DFT results

## BST50 [No. 107]
G₀W₀@r2SCAN (with r2SCAN's spin-orbit coupling added) results
calculated direct QP gap (G₀W₀+SOC): 3.56 eV
calculated energy difference between the lowest direct and fundamental quasiparticle gaps (G₀W₀ including spin–orbit coupling): 0.00 eV

## BRh$_3$Zr [No. 221]
r2SCAN results
mass density: 9.81 g cm⁻³
energy relative to competing phases: 37 meV/atom
E$_{coh}$: 6.42 eV per atom
DOS(E$_F$): 0.02 per eV per atom

## BaIn$_2$Pt$_3$(21-32) surface [No. 191]
r2SCAN results
surface energy γ: 0.9 J/m2

## IrMnSi [No. 62]
r2SCAN results
signed spin polarisation of the current (majority +, minority −): 0.00 %
minimum plasma energy ħω_p over all directions: 0.47 eV
ω$_p$ (maximum over directions): 0.53 eV
product of bulk resistivity and electron mean free path: 411.7 10⁻¹⁶ Ω m²
minimum ρλ over the transport axes: 379.0 10⁻¹⁶ Ω m²
worst-axis ρλ product: 449.9 10⁻¹⁶ Ω m²

## ordered MgSe$_{0.2}$S$_{0.8}$ [No. 139]
r2SCAN+rVV10 results
mass density: 3.02 g cm⁻³
energy relative to competing phases: 11 meV/atom
E$_{coh}$: 4.05 eV per atom

## CuIrMg$_2$O$_6$(1 0 0) surface [No. 14]
r2SCAN results
remark: perhaps lowered by a distortion
surface energy γ: 1.1 J/m2

## stannite copper zinc germanium sulfide [No. 121]
r2SCAN+rVV10 results
enthalpy of formation: -0.6 eV per atom

## GaLiMg$_2$(3 1 1) surface [No. 225]
r2SCAN results
surface energy γ: 0.6 J/m2

## Ag$_2$GeMgSe$_4$ [No. 82], neutral $\mathrm{V_{Se}}$ defect
r2SCAN+rVV10 results
M$_{tot}$(with vacancy) − M$_{tot}$(pristine): 0.00 Bohr magnetons

## P$_4$Si$_3$(1 0 0) surface [No. 121]
r2SCAN results
surface energy γ: 1.0 J/m2

## Li2RhIn [F-43m]
r2SCAN results
net magnetic moment μ: 0.0 μB per atom

## lithium hafnate(1 1 0) surface [No. 15]
r2SCAN+rVV10 results
remark: from the mean of two faces 1.1 eV apart
electron affinity (semilocal DFT): 1.23 eV
semi-local DFT ionization potential (IP): 6.12 eV

## AlCuHg$_2$Te$_4$ [No. 82]
HSE06 results
calculated E$_{gap}$: 1.0 eV

## Cu3TaTe2S2 [Cmm2]
HSE06+D3 results
net magnetic moment μ: 0.0 μB per atom

## Hg3Cd8HfSe12 [P1]
r2SCAN+rVV10 results
average volume per atom: 29 Å³ per atom

## hexagonal antiperovskite Ba$_3$NSb
r2SCANh results
enthalpy of formation: -1.1 eV per atom

## Al$_8$Fe$_4$Ho(1 1 1) surface [No. 139]
r2SCAN results
surface energy γ: 1.8 J/m2

## CrLi$_{24}$Nb$_7$O$_{28}$ [No. 1]
HSE06 results
calculated E$_{gap}$: 1.4 eV

## inverse spinel FeGa$_2$O$_4$ [No. 74]
HSE06 results
calculated smallest direct gap: 1.25 eV
mass density: 5.91 g cm⁻³
energy relative to competing phases: 18 meV/atom

## N$_3$Ti$_4$(3 1 -1) surface [No. 12], slab: large
RPBE results
E$_{ads}$(O) from RPBE: -2.288 eV

## CoGeNi [No. 194]
r2SCAN results
enthalpy of formation: -0.1 eV per atom

## CrIr$_{17}$La$_{27}$ [No. 1]
r2SCAN results
enthalpy of formation: -0.7 eV per atom

## B$_2$F$_2$O$_3$Sn(10-10) surface [No. 157]
r2SCAN results
ionization energy: 6.7 eV

## Ba$_7$O$_{32}$Sn$_{12}$Zn [No. 8]
r2SCANh results
net magnetic moment μ: 0.0 μB per atom

## Cu$_2$MgSnTe$_4$ [No. 121], neutral $\mathrm{V_{Te}}$ defect
HSE06 results
M$_{tot}$(with vacancy) − M$_{tot}$(pristine): 0.00 Bohr magnetons

## A15 Mo3Ga [Pm-3n]
r2SCAN results
lowest antisite pair formation energy: 2.64 eV

## Ag$_2$CdGeSe$_2$Te$_2$ [No. 5]
HSE06 results
calculated smallest direct gap: 0.79 eV

## ZrAuZn2 [Fm-3m]
r2SCAN results
mass density: 10.57 g cm⁻³
energy relative to competing phases: 104 meV/atom
E$_{coh}$: 3.32 eV per atom
DOS(E$_F$): 0.47 per eV per atom

## gallium telluride [No. 139]
r2SCAN+rVV10 results
elongation of the equilibrium crystal shape: 1
Wulff shape flatness: 1.39
proportion of the equilibrium particle surface occupied by the dominant facet type: 84 %
mean surface energy of the equilibrium morphology: 0.232 J/m2
E$_{form}$ (5 nm NP): -0.153 eV per atom
sphericity (Wulff construction): 0.88

## GeTeTm$_2$(10-14) surface [No. 166]
r2SCAN results
work function: 4.0 eV

## Fe$_{13}$Ge$_2$(0 1 0) surface [No. 2]
r2SCAN results
surface energy γ: 2.0 J/m2

## LiZr8Nb7C16 [P-1]
r2SCAN results
mass density: 6.78 g cm⁻³
energy relative to competing phases: 72 meV/atom
E$_{coh}$: 7.42 eV per atom
DOS(E$_F$): 0.23 per eV per atom